Calculated properties

Na₂AgSb (F-43m) by r²SCAN+rVV10 -> magnetic moment per atom 0.00 μ_B/atom
CsAsO₃ (Cmc2₁) by DFT (r2SCAN) -> formation energy per atom -1.67 eV/atom
Hf₃ZrO₈ (P1) by hybrid DFT (HSE06) -> magnetic moment per atom 0.00 μ_B/atom
W2OsB2 (Pnnm) by DFT (r2SCAN) -> mean atomic volume 11.2 Å3/atom